Formula & System & Functional & Remark & O 1s BE shift (initial state only) vs. mean O BE of the defect-free film [eV] \\
\hline
low-density a-InGaZnO$_{4}$ model with ρ = 5.53 g·cm⁻³ & O atom (neighbours Ga at 1.87 Å (which has 4 O), Zn at 1.88 Å (4 O), Ga at 2.07 Å (5 O), Zn at 2.20 Å (4 O)), defect-free, quenched sample 2 & r²SCAN & not checked against measurements; a learned potential made the glass & 0.50 \\